Task: estimate the PBE+D3(BJ) result for NbS7SeVW2 in Pm, monoclinic.
Answer: mean separation ⟨d⟩ between niobium and its 6 closest neighbors 2.481 Å and mean separation ⟨d⟩ between vanadium and its 6 closest neighbors 2.367 Å